crystal & system & functional & remark & result \\
\hline
an adlayer of atomic Ni on Ni/Si-terminated NiSi(111) & 1.16 nm² cell & rev-vdW-DF2 & not checked against measurements; the surface itself rearranges; at best metastable in rev-vdW-DF2; lies above a mixture of thinner and denser layers in rev-vdW-DF2; may be far too high, as forms that rebuild the surface were set aside & average formation energy per adsorbate at a coverage of 15.5 nm⁻², relative to bulk Ni -0.02 eV \\
an adlayer of CH on Ir(211) & 1.09 nm² cell & r2SCAN+rVV10//rev-vdW-DF2 & - & ΔEf per adsorbate at 0.9 nm^-2 vs. CH4(g) and H2(g), mean 0.45 eV; ΔEf per adsorbate at 3.7 nm^-2 vs. CH4(g) and H2(g), mean 0.49 eV; ΔEf per adsorbate at 5.5 nm^-2 vs. CH4(g) and H2(g), mean 0.53 eV; ΔEf per adsorbate at 7.3 nm^-2 vs. CH4(g) and H2(g), mean 0.63 eV; ΔEf per adsorbate at 9.1 nm^-2 vs. CH4(g) and H2(g), mean 0.76 eV; ΔEf per adsorbate at 11.0 nm^-2 vs. CH4(g) and H2(g), mean 0.89 eV \\
Ni(111) surface with a cyclopentadienyl adlayer & cell cross-section 1.32 nm^2 & RPBE//rev-vdW-DF2 & not checked against measurements; at best metastable in rev-vdW-DF2 & ΔEf per adsorbate at 3.8 nm^-2 vs. CH4(g) and H2(g), mean 7.05 eV \\
F adlayer on MnP-structured RhSi(011), Si-terminated, indexed in the b < a < c axis setting & cell cross-section 1.58 nm^2 & rev-vdW-DF2 & not checked against measurements; the surface itself rearranges; at best metastable in rev-vdW-DF2; lies above a mixture of thinner and denser layers in rev-vdW-DF2; may be far too high, as forms that rebuild the surface were set aside & mean formation energy per adsorbate at 13.9 per nm², against F2(g) -3.47 eV; mean formation energy per adsorbate at 15.2 per nm², against F2(g) -3.39 eV \\
an adlayer of atomic W on Si-terminated tetragonal WSi2(112) & 1.24 nm² cell & optB88-vdW//rev-vdW-DF2 & not checked against measurements; the surface itself rearranges; at best metastable in rev-vdW-DF2; lies above a mixture of thinner and denser layers in rev-vdW-DF2; may be far too high, as forms that rebuild the surface were set aside & average formation energy per adsorbate at a coverage of 8.0 nm⁻², relative to bulk W 0.96 eV; average formation energy per adsorbate at a coverage of 12.9 nm⁻², relative to bulk W 1.00 eV; average formation energy per adsorbate at a coverage of 14.5 nm⁻², relative to bulk W 0.98 eV \\
an adlayer of N(CH3)2 on Al/Ir-terminated IrAl(110) & 1.02 nm² cell & RPBE//rev-vdW-DF2 & not checked against measurements & coverage-dependent average formation energy per adsorbate, θ = 1.0 nm⁻², relative to CH4, NH3 and H2 in the gas phase 2.59 eV; coverage-dependent average formation energy per adsorbate, θ = 2.0 nm⁻², relative to CH4, NH3 and H2 in the gas phase 2.57 eV; coverage-dependent average formation energy per adsorbate, θ = 2.9 nm⁻², relative to CH4, NH3 and H2 in the gas phase 2.64 eV; coverage-dependent average formation energy per adsorbate, θ = 3.9 nm⁻², relative to CH4, NH3 and H2 in the gas phase 2.66 eV; coverage-dependent average formation energy per adsorbate, θ = 4.9 nm⁻², relative to CH4, NH3 and H2 in the gas phase 3.12 eV; coverage-dependent average formation energy per adsorbate, θ = 5.9 nm⁻², relative to CH4, NH3 and H2 in the gas phase 3.57 eV \\
layer of adsorbed SiF on Si-terminated TiSi(210) (lattice parameters b < c < a) & cell cross-section 0.97 nm^2 & optB88-vdW//rev-vdW-DF2 & not checked against measurements & coverage-dependent average formation energy per adsorbate, θ = 1.0 nm⁻², relative to HF, SiH4 and H2 in the gas phase -1.12 eV; coverage-dependent average formation energy per adsorbate, θ = 6.2 nm⁻², relative to HF, SiH4 and H2 in the gas phase -1.47 eV; coverage-dependent average formation energy per adsorbate, θ = 8.2 nm⁻², relative to HF, SiH4 and H2 in the gas phase -1.44 eV; coverage-dependent average formation energy per adsorbate, θ = 10.3 nm⁻², relative to HF, SiH4 and H2 in the gas phase -1.41 eV; coverage-dependent average formation energy per adsorbate, θ = 12.3 nm⁻², relative to HF, SiH4 and H2 in the gas phase -1.28 eV; coverage-dependent average formation energy per adsorbate, θ = 13.3 nm⁻², relative to HF, SiH4 and H2 in the gas phase -1.18 eV \\
Si-terminated NbSi2(10-12) with an adlayer of CN & cell cross-section 1.53 nm^2 & rev-vdW-DF2 & not checked against measurements; the surface itself rearranges; at best metastable in rev-vdW-DF2; may be far too high, as forms that rebuild the surface were set aside & coverage-dependent average formation energy per adsorbate, θ = 13.0 nm⁻², relative to CH4, NH3 and H2 in the gas phase 2.59 eV \\
an adlayer of CH on Al-terminated Al3Ta(110) & 1.4 nm² cell & rev-vdW-DF2 & not checked against measurements & ΔEf per adsorbate at 0.7 nm^-2 vs. CH4(g) and H2(g), mean 1.43 eV; ΔEf per adsorbate at 2.2 nm^-2 vs. CH4(g) and H2(g), mean 1.38 eV; ΔEf per adsorbate at 4.3 nm^-2 vs. CH4(g) and H2(g), mean 1.49 eV; ΔEf per adsorbate at 6.5 nm^-2 vs. CH4(g) and H2(g), mean 1.57 eV \\
CH3CH(CH3)O adlayer/C49-TiSi2(021) (Si-terminated, a < c < b) & cell cross-section 1.36 nm^2 & optB88-vdW//rev-vdW-DF2 & not checked against measurements & coverage-dependent average formation energy per adsorbate, θ = 5.2 nm⁻², relative to CH4, H2O and H2 in the gas phase 0.91 eV; coverage-dependent average formation energy per adsorbate, θ = 5.9 nm⁻², relative to CH4, H2O and H2 in the gas phase 1.13 eV \\
an adlayer of atomic Br on Mo(111) & 1.2 nm² cell & RPBE//rev-vdW-DF2 & lies above a mixture of thinner and denser layers in rev-vdW-DF2 & mean formation energy per adsorbate at 2.5 per nm², against Br2(g) -2.46 eV \\
layer of H adatoms on the (10-11) surface of Ru & cell cross-section 0.93 nm^2 & rev-vdW-DF2 & - & mean formation energy per adsorbate at 17.3 per nm², against H2(g) -0.50 eV; mean formation energy per adsorbate at 22.7 per nm², against H2(g) -0.42 eV; mean formation energy per adsorbate at 23.8 per nm², against H2(g) -0.40 eV \\
adlayer of acac on Al-terminated θ-CuAl2(001) & 1.46 nm² cell, acac: acetylacetonate & rev-vdW-DF2 & not checked against measurements; the surface itself rearranges; lies above a mixture of thinner and denser layers in rev-vdW-DF2 & coverage-dependent average formation energy per adsorbate, θ = 2.1 nm⁻², relative to CH4, H2O and H2 in the gas phase 2.51 eV \\
an adlayer of SiF on Co/Si-terminated CoSi2(110) & 1.21 nm² cell & rev-vdW-DF2 & not checked against measurements & coverage-dependent average formation energy per adsorbate, θ = 0.8 nm⁻², relative to HF, SiH4 and H2 in the gas phase -1.99 eV; coverage-dependent average formation energy per adsorbate, θ = 2.5 nm⁻², relative to HF, SiH4 and H2 in the gas phase -1.90 eV; coverage-dependent average formation energy per adsorbate, θ = 4.9 nm⁻², relative to HF, SiH4 and H2 in the gas phase -1.86 eV; coverage-dependent average formation energy per adsorbate, θ = 7.4 nm⁻², relative to HF, SiH4 and H2 in the gas phase -1.86 eV; coverage-dependent average formation energy per adsorbate, θ = 9.9 nm⁻², relative to HF, SiH4 and H2 in the gas phase -1.81 eV; coverage-dependent average formation energy per adsorbate, θ = 10.7 nm⁻², relative to HF, SiH4 and H2 in the gas phase -1.70 eV \\
Si-terminated Mo5Si3(110) with an adlayer of CN & cell cross-section 1.01 nm^2 & optB88-vdW//rev-vdW-DF2 & not checked against measurements; the surface itself rearranges & coverage-dependent average formation energy per adsorbate, θ = 9.9 nm⁻², relative to CH4, NH3 and H2 in the gas phase 2.66 eV; coverage-dependent average formation energy per adsorbate, θ = 10.9 nm⁻², relative to CH4, NH3 and H2 in the gas phase 2.77 eV \\
adlayer of Me-amd on Si-terminated IrSi(011) (axes b < a < c) & 1.57 nm² cell, Me-amd: N,N'-dimethylacetamidinate & r2SCAN+rVV10//rev-vdW-DF2 & not checked against measurements & coverage-dependent average formation energy per adsorbate, θ = 0.6 nm⁻², relative to CH4, NH3 and H2 in the gas phase 2.74 eV; coverage-dependent average formation energy per adsorbate, θ = 1.3 nm⁻², relative to CH4, NH3 and H2 in the gas phase 2.83 eV; coverage-dependent average formation energy per adsorbate, θ = 1.9 nm⁻², relative to CH4, NH3 and H2 in the gas phase 2.98 eV; coverage-dependent average formation energy per adsorbate, θ = 2.5 nm⁻², relative to CH4, NH3 and H2 in the gas phase 3.05 eV; coverage-dependent average formation energy per adsorbate, θ = 3.2 nm⁻², relative to CH4, NH3 and H2 in the gas phase 3.25 eV; coverage-dependent average formation energy per adsorbate, θ = 3.8 nm⁻², relative to CH4, NH3 and H2 in the gas phase 3.54 eV \\